Hf4Pd15Au (P4/mmm) / r²SCAN / Im ε_inter at ħω = 0.5 eV 20 / Im ε_inter at ħω = 0.75 eV 19 / Im ε_inter at ħω = 1 eV 16 / Im ε_inter at ħω = 1.25 eV 17 / Im ε_inter at ħω = 1.5 eV 17 / Im ε_inter at ħω = 2 eV 29